Simulation summary

Co2PdFe2 (C2/m)
functional: PET-OMat-S (machine-learned potential)
lowest zone-center optical phonon frequency (negative if imaginary): 142.4 cm-1

ordered Ta0.5Nb0.5WSi2C4 (Cm)
functional: PET-OMAD-S (machine-learned potential)
lowest zone-center optical phonon frequency (negative if imaginary): 80.96 cm-1

CsLaCdSe3 (Cmcm)
functional: PET-MAD-S 1.6+D3(BJ) (machine-learned potential)
lowest zone-center optical phonon frequency (negative if imaginary): 31.94 cm-1

CoNi2Rh3Al6 (Pm)
functional: MACE-MPA-0 (machine-learned potential)
lowest zone-center optical phonon frequency (negative if imaginary): 106.4 cm-1

TaIr6Ni2 (C2/m)
functional: MACE-MPA-0 (machine-learned potential)
lowest zone-center optical phonon frequency (negative if imaginary): 77.16 cm-1

HfTaCoSi2 (I-4m2)
functional: SevenNet-0 (machine-learned potential)
lowest zone-center optical phonon frequency (negative if imaginary): 84.27 cm-1

Fe3IrN (Pm-3m)
functional: r²SCAN
remark: doubtful
lowest zone-center optical phonon frequency (negative if imaginary): 127.2 cm-1

K2TeCl4Br2 (I4/mmm)
functional: optB88-vdW
lowest zone-center optical phonon frequency (negative if imaginary): -57.44 cm-1

ordered Mo0.5W0.5O3 (P4mm), biaxially strained by -3% in the (001) plane, cell otherwise fixed
functional: GGA-PBEsol
lowest zone-center optical phonon frequency (negative if imaginary): -415.0 cm-1

Cs2NaCoC6N6 (Fm-3m)
functional: PET-OMat-S (machine-learned potential)
lowest zone-center optical phonon frequency (negative if imaginary): -71.17 cm-1

TaNi (Pnma)
functional: HSE
lowest zone-center optical phonon frequency (negative if imaginary): 74.99 cm-1

Ta3WGe3 (R3m)
functional: MACE-MPA-0 (machine-learned potential)
lowest zone-center optical phonon frequency (negative if imaginary): -52.54 cm-1

RuCo3Ni4Ge4 (P3m1)
functional: MACE-MPA-0 (machine-learned potential)
lowest zone-center optical phonon frequency (negative if imaginary): 50.65 cm-1

Rh7Co (Fm-3m)
functional: PET-OMat-S (machine-learned potential)
remark: not the ground state
lowest zone-center optical phonon frequency (negative if imaginary): 106.2 cm-1

Hf4NbN4 (I4/m)
functional: GGA-PBEsol
lowest zone-center optical phonon frequency (negative if imaginary): 128.3 cm-1

Hf5Cr (Cmmm)
functional: SevenNet-0 (machine-learned potential)
remark: doubtful: it relaxed to a cell whose proportions differ from the given one's by over 8%
lowest zone-center optical phonon frequency (negative if imaginary): 28.45 cm-1

C7H11NO4 (P21), at 2 GPa
functional: r²SCAN+D3(BJ)
lowest zone-center optical phonon frequency (negative if imaginary): 45.78 cm-1

Ta8Zn (I4/mmm)
functional: PET-OMAD-S (machine-learned potential)
lowest zone-center optical phonon frequency (negative if imaginary): 61.59 cm-1

Ir5Sn2 (P4/mmm)
functional: r²SCAN
lowest zone-center optical phonon frequency (negative if imaginary): 50.25 cm-1

SnReF6 (R-3)
functional: SevenNet-l3i5 (machine-learned potential)
lowest zone-center optical phonon frequency (negative if imaginary): 49.29 cm-1

AgAuSiSSe2 (P21)
functional: PET-MAD-S 1.6+D3(BJ) (machine-learned potential)
remark: doubtful: it relaxed to a cell whose proportions differ from the given one's by over 8%
lowest zone-center optical phonon frequency (negative if imaginary): 21.10 cm-1

Sc2Ag2Cu2MgIn (P-4m2)
functional: HSE
lowest zone-center optical phonon frequency (negative if imaginary): 47.22 cm-1

cubic TaC, -1.6% (001) biaxial strain
functional: GGA-PBEsol
lowest zone-center optical phonon frequency (negative if imaginary): 541.5 cm-1

LaAu2ZnSb (P4/nmm)
functional: MACE-MPA-0 (machine-learned potential)
lowest zone-center optical phonon frequency (negative if imaginary): -27.58 cm-1

USn (R-3m)
functional: GGA-PBEsol
lowest zone-center optical phonon frequency (negative if imaginary): 60.22 cm-1

ordered In0.4Ga0.2Al0.4P (I-4m2)
functional: GGA-PBEsol
lowest zone-center optical phonon frequency (negative if imaginary): 58.21 cm-1

MnNiSe2O8 (P-3m1)
functional: GGA-PBEsol
remark: not the ground state
lowest zone-center optical phonon frequency (negative if imaginary): 61.10 cm-1

Ti2Ni4CdGa (P4/mmm)
functional: HSE
lowest zone-center optical phonon frequency (negative if imaginary): 49.04 cm-1

Au4ZrS4 (I-42m)
functional: SevenNet-0 (machine-learned potential)
lowest zone-center optical phonon frequency (negative if imaginary): -60.21 cm-1

LuScTa2O8 (P2)
functional: MACE-MPA-0 (machine-learned potential)
lowest zone-center optical phonon frequency (negative if imaginary): 94.54 cm-1

Co2Cu2Ni3 (R3m)
functional: SevenNet-l3i5 (machine-learned potential)
lowest zone-center optical phonon frequency (negative if imaginary): 55.55 cm-1

dolomite CaMgC2O6 (R-3), +0.8% uniaxial strain along [11-20]
functional: r²SCAN
lowest zone-center optical phonon frequency (negative if imaginary): 151.5 cm-1
orientationally averaged electronic relative permittivity ε_r,∞: 2.656
direction-averaged n(0): 1.630
experiment: unstrained CaMgC2O6 (dolomite, R-3): refractive index = 1.6 (powder, at 589 nm, average over orientations)